First-principles data

When a carbon–nitrogen defect pair (CSi–NO) in quartz (O2Si) [P3_221, trigonal] (lowest-energy configuration for each charge state) is calculated with r2SCAN meta-GGA (remark: the supercell may bias an open shell's anisotropy; not checked against measurements), the slope of the formation energy with tensile biaxial strain in the (001) plane (charge 0) is 90 meV/%, the slope of the formation energy with tensile strain under uniaxial stress along [100] (charge 0, minimum over orientations) is 5 meV/% and the slope of the formation energy with tensile strain under uniaxial stress along [100] (charge 0, maximum over orientations) is 63 meV/%.